## ZrMnAs (P-62m)
r2SCAN results
magnetic moment per atom: 0.00 μB/atom

## tetragonal CsMo₂As₂ (I4/mmm)
r2SCAN+rVV10 results
formation energy from the elements: -0.39 eV/atom

## tetragonal ZrIr₂Si₂ (P4/nmm)
r2SCAN results
calculated E_g: 0.00 eV

## cubic lutetium oxyfluoride (LuOF) (F4̄3m)
r2SCAN results
Debye average elastic wave velocity (v_m): 3.17 km s⁻¹
maximum speed of sound in any direction: 5.96 km s⁻¹
minimum sound velocity over all directions: 2.46 km s⁻¹
acoustic impedance Z (polycrystal): 50.9 MRayl
minimum lattice thermal conductivity at 300 K (Cahill model): 1.02 W/(m·K)

## ZnTe, doped with 10^19.87 cm⁻³ P and 10^19.5 cm⁻³ S, grown at 1000 °C with anion share 0.32
HSE (33% exchange) defect energies with mass action results
decimal logarithm of the hole number density per cubic centimetre: 19.84
log10 of the compensating charge density in e/cm³: 18.46
log10 dopant solubility [cm^-3]: 19.53
chemical potential excess over saturation: 0.173 eV

## rhombohedral Sr₃LaRhO₆ (R3̄c)
r2SCAN results
mean atomic volume: 14.8 A^3/atom

## chalcopyrite CuBS₂
r2SCAN results
magnetic moment per atom: 0.00 μB/atom

## orthorhombic BaPoO₃ (Pnma)
r2SCAN results
mean atomic volume: 19.8 A^3/atom

## tetragonal RbIr₂As₂(001) (I4/mmm)
r2SCAN results
surface energy: 0.34 J/m^2

## ZnTe doped to 10^18.1 cm⁻³ with arsenic, grown at 1000 °C in 10^−1 bar of hydrogen with the anion chemical potential a fraction 0.5 of the way from the anion-poor to the anion-rich limit, and subsequently annealed at 500 °C
VASP (PBEsol with hybrid band edges) results
decimal logarithm of the hole number density per cubic centimetre: 17.94
log10 of the compensating charge density in e/cm³: 15
chemical potential excess over saturation: -0.578 eV

## crystal of GaSb grown at anion share 0 and a temperature of 700 °C, with silicon doping of 10^20.38 per cm³
VASP (PBEsol) results
remark: in holes, at the solubility limit
log10 doping limit (cm⁻³): 20.44

## Sr2CaTeO6 (P21/c)
r2SCAN results
ρ_calc: 5.23 g/cm^3
E_compound − E_competing phases: -39 meV/atom
cohesion energy: 5.12 eV/atom

## Si: silicon with 1 C, 1 O and 1 H added, in charge state −1, structure 2fc93e
Our DFT code (PBEsol) results
energy change from the start: -0.70 eV

## cubic rubidium hexabromotellurate
r2SCAN+rVV10 results
magnetic moment per atom: 0.00 μB/atom

## Hf3Nb2Ga3 (P63/mcm), (11-22) surface
r2SCAN results
work function Φ: 3.95 eV

## tetragonal U₂N₂ICl (P4mm), face: (0 0 1)
r2SCAN+rVV10 results
surface energy weighted by Wulff facet area fractions: 0.64 J/m^2
percentage of total facet area from the dominant form in the equilibrium morphology: 46 %
flatness of the equilibrium crystal habit: 3.18
elongation of the Wulff shape: 1
energy of formation for a particle 5 nanometres in size: -1.704 eV/atom
area fraction of {001} facets in the Wulff shape: 46 %

## tetragonal hafnium nitride chloride (HfNCl) (P4/nmm)
r2SCAN+D4 results
magnetic moment per atom: 0.00 μB/atom

## Ba2Pt2H (Immm)
r2SCAN results
mean atomic volume: 27.8 A^3/atom

## monoclinic Na₃ScV₂O₈ (C2/m)
r2SCAN results
magnetic moment per atom: 0.00 μB/atom

## Lu₃Ga₅O₁₂ garnet
r2SCAN results
mean atomic volume: 11.3 A^3/atom

## threefold F in HfO2, 4.6 nm on 1.6 nm of SiO2 with a dipole of +0.2 V
PBEsol results
equivalent oxide thickness (EOT): 2.64 nm

## orthorhombic HfZrTe₂O₈ (Pnc2)
r2SCAN+D4 results
magnetic moment per atom: 0.00 μB/atom

## TaC on 2.6 nm HfO2 and 0.4 nm SiO2, cap plane with 1 Y, oxygen plane with 2 N
PBEsol results
work of separation: 6.94 J/m^2

## cubic Rh₇Zn₄P₆(211) (Im3̄m)
RPBE results
DFT (RPBE) adsorption energy for C*: 2.81 eV
CH₃ adsorption energy (RPBE): 0.54 eV
E_ads(C) − E_ads(CH₃) (RPBE): 2.27 eV

## rhombohedral MgPd₂Tl₂Pb (R3m)
r2SCAN results
ρ_calc: 10.09 g/cm^3
E_compound − E_competing phases: 90 meV/atom
cohesion energy: 3.06 eV/atom
electronic DOS g(E_F): 0.34 per eV per atom

## monoclinic cadmium pyrophosphate (Cd₂P₂O₇) (C2/m)
r2SCAN+rVV10 results
ρ_calc: 4.88 g/cm^3
cohesion energy: 4.86 eV/atom
experiment: Cd2P2O7 (P-1): density 4.965 g/cm³

## GaAs with 23% AlAs, doped with 10^18.65 cm⁻³ Cd and 10^16.5 cm⁻³ Se, grown at 400 °C with anion share 0.42
HSE (33% exact exchange) defect energies in mass action results
remark: in holes, at the solubility limit
log10 doping limit (cm⁻³): 16.42

## H in Cu with 50 ppm Ti at 141 °C and −1.5 GPa
PBE with harmonic transition-state theory and trapping results
remark: positive pressure is hydrostatic tension
log10(D_app [m²/s]): -10.87
log10 of the permeability in mol m⁻¹ s⁻¹ Pa^(−1/2): -17.06

## Mg3Co2O6 (C2/m), (111) surface, no spin
r2SCAN results
surface energy: 1.79 J/m^2

## Tl2BeSe2 (Ibam), (010) surface
r2SCAN+rVV10 results
VBM depth below vacuum (semi-local functional): 4.15 eV
semilocal EA: 3.10 eV

## monoclinic ZrTiSe₄ (P2/m)
optB86b-vdW results
ρ_calc: 5.41 g/cm^3
E_compound − E_competing phases: 19 meV/atom
electronic DOS g(E_F): 0.19 per eV per atom

## K2PtF6 (Pnnm)
r2SCAN+rVV10 results
ρ_calc: 5.03 g/cm^3
cohesion energy: 3.89 eV/atom